β-Si3N4(0001) with 6.0 NH2 and 6.0 NH per nm², band of the free N-H stretch of hydrogen-bonded NH2 bonded to Si (the higher in wavenumber of 2 such; one mode per cell) at the reacting site before the step N-H* + N-Hf(NH2)3* → (N)2Hf(NH2)2* + NH3 (earlier: HfCl4 binds at N-H and loses Cl as HCl, then NH3 replaces the grafted group's Cl with NH2, releasing HCl (three times)), 1.5 nm² cell
functional: DFT-PBEsol
remark: such values missed their lab check in r2SCAN+rVV10
harmonic wavenumber: 3446 cm-1

the gas-phase oxidative addition Rh(hfac)(CO) + H2O → RhH(hfac)(OH)(CO), hfac: hexafluoroacetylacetonate
functional: PBE0-D3(BJ)//ωB97X-D3(BJ)
remark: the same calculation in ωB97M-V missed its lab check on activation energies
activation enthalpy at 298 K (from separated reactants, singlet path): 10.5 kJ/mol

fluorinated anatase TiO2(101) surface holding 5.2 bridging and 5.2 terminal F per nm², surface Ti atom (bonded to 2 F and 3 O, and to 2 O of the adsorbate; 1.0 Å below the adsorbate-free surface's top heavy atom) beside intact adsorbed acetylacetone (enol), surface coverage 0.86 nm⁻²
functional: r2SCAN ΔSCF on r2SCAN+rVV10 geometries
remark: its lab check passed, but had no case like this; a bond of the surface opens; less sure, as electrons probably drifted into a level that the hole pulls down; less sure for a transition metal in a compound
core-level Ti 2p3/2 binding-energy shift (relative to the substrate's own line): 0.76 eV
final-state (screening) part of the Ti 2p3/2 shift (relative to the substrate's own line): 0.16 eV

GaN, B_Ga–Mn_Ga center, charge 0, spin 2, about C1 symmetry, nucleus: Ga with 4 N at 1.95 to 1.96 Å, 3.18 Å from the atom with the most spin
functional: DD-PBE0 on HSE06 geometries
net spin on the atom (in its Voronoi cell): 0.008 electrons

3C-SiC, point defect Mo_Si, total magnetization (μB): 0 for q = +2, 1 for q = +1
functional: DFT-r2SCAN
remark: such values missed their lab check
relaxation energy (charge +2, from the geometry of charge +1): 0.29 eV
Huang Rhys factor (charge +2, from the geometry of charge +1): 3.4
effective phonon energy (charge +2, along the +2/+1 configuration coordinate): 77 meV
relaxation energy (charge +1, from the geometry of charge +2): 0.30 eV
Huang Rhys factor (charge +1, from the geometry of charge +2): 3.5
effective phonon energy (charge +1, along the +2/+1 configuration coordinate): 77 meV

monoclinic HfO2 [P21/c], N on O's site next to Ta on Hf's site, on the O site with 3 Hf neighbours at a mean 2.08 Å, net spin 1 μB at charge +3 and 0 μB at charge +2, in a metastable form at charge +3
functional: DD-r2SCAN
remark: one charge is never the lowest (negative U); the pair isn't bound at some charges
mass-weighted displacement ΔQ between the charge states (+3/+2): 2.74 amu^½ Å
largest displacement of an atom between the charge states (+3/+2): 0.16 Å

amorphous oxide with a metal composition of In:Ga:Zn = 3:1:1, O atom (bonded to 2 In and 1 Zn; 3.50 Å from the defect) at an O vacancy (charge +2; the missing O was bonded to 2 In, 1 Ga and 1 Zn; nearest metals Zn at 2.3 Å, In at 2.5 Å, In at 2.7 Å, Ga at 2.9 Å and In at 3.1 Å)
functional: LAK on r2SCAN geometries
remark: such values missed their lab check; a learned potential made the glass; the sign means little, as η is near 1
quadrupole coupling C_Q of ¹⁷O: -3.14 MHz

polar orthorhombic (Pca21) ZrO2 with Zn on 3.12% of the cation sites and compensating vacancies on 1.56% of the O sites, (001) film at +2% biaxial strain, one quasi-random Zr31ZnO63 cell, uniform polarization reversal through the tetragonal structure
functional: r2SCAN+rVV10
remark: not checked against measurements; the path passes a structure below both polar states; the tetragonal structure is no minimum here, so the path may pass by others
switching barrier: 28.5 meV per formula unit

the gas-phase ligand exchange Pt(acac)2 + SiH(CH3)3 → PtH(acac) + Si(CH3)3(OC(CH3)(CHC(CH3)(O))), acac: acetylacetonate
functional: transition-state theory with Eckart tunneling on ωB97M-V//ωB97X-D3(BJ)
remark: not checked against measurements
log10 of the rate constant in cm³ molecule⁻¹ s⁻¹ (100 °C, high-pressure limit): -28.0
log10 of the rate constant in cm³ molecule⁻¹ s⁻¹ (200 °C, high-pressure limit): -25.0
log10 of the rate constant in cm³ molecule⁻¹ s⁻¹ (300 °C, high-pressure limit): -23.1
log10 of the rate constant in cm³ molecule⁻¹ s⁻¹ (400 °C, high-pressure limit): -21.7

single Fe adatom on a WS2 monolayer, unreacted on the surface
functional: DFT-PBEsol
remark: the same calculation in r2SCAN+rVV10 missed its lab check
binding energy against the free atom (positive if bound): 2.57 eV

gaseous MgH(OiPr), name: hydrido(isopropoxo)magnesium
functional: binary-encounter-Bethe (BEB) theory on Hartree-Fock orbitals with an ωB97M-V threshold
remark: not checked against measurements
electron-impact ionization rate coefficient (Maxwellian electrons, kT = 2 eV): 3.4e-16 m³/s
electron-impact ionization rate coefficient (Maxwellian electrons, kT = 3 eV): 2.7e-15 m³/s

slab of GaN with Si3N4-covered polar faces, N atom (bonded to 3 Ga at 1.84 to 1.86 Å; 0.0 Å from the defect's centre; 0.8 Å into the GaN from the interface at the N face (000-1) of GaN) at an N dangling bond (backed by three Ga) (charge -1; 0.8 Å into the GaN from the interface at the N face (000-1) of GaN) in a stack
functional: HSE06 ΔSCF
remark: atoms' shifts narrowly missed their lab check; one small model of the interface
core-level N 1s binding-energy shift (relative to the same atom without the defect): -2.67 eV

the reaction Pt(CH3)2(CO)2* → Pt(CH3)2(CO)* + CO* on Si-terminated PtSi(011) (axes b < a < c) precovered with 5.7 I per nm², 1.58 nm² cell
functional: optB88-vdW//rev-vdW-DF2
remark: the same calculation in rev-vdW-DF2 missed its lab check on clean surfaces' barriers; the surface itself rearranges; the barrier may be too high, as the path starts above the reactants' lowest state; no saddle was found on the path
energy of the proposed path's top above the adsorbed reactant: 0.94 eV

orthorhombic YF3, point defect P_i, Δμi = 0 for all elements, relative to the elemental phases
functional: DFT-HSE06
remark: a lower state may be missing; not checked against measurements
formation energy with Fermi level in mid gap: 6.18 eV
most stable charge with Fermi level in mid gap: 1 e
formation energy with Fermi level at valence band top (charge +3): -8.86 eV
formation energy with Fermi level at valence band top (charge +1): 1.07 eV
formation energy with Fermi level at valence band top (charge 0): 6.70 eV
formation energy with Fermi level at valence band top (charge -1): 12.91 eV

subsurface interstitial N under the stepped Mo(321) surface, the most weakly bound atom of an adsorbed layer of 10.8 N atoms/nm² (6 per cell), with the others left on the surface, most stable site up to 2.15 Å deep
functional: rev-vdW-DF2
remark: metastable, as a structure with another adatom moved lies lower
largest displacement of a host atom (in the cell, from all its N atoms together): 1.01 Å
strain energy of the host lattice (in the cell, from all its N atoms together): 5.04 eV

a (001) superlattice of perovskite BaTiO3 and BaSnO3, 2 and 2 cation planes in turn, stress-free
functional: DFT-PBEsol
remark: not checked against measurements
energy relative to 0.5 perovskite BaTiO3 + 0.5 perovskite BaSnO3: 10.0 meV per formula unit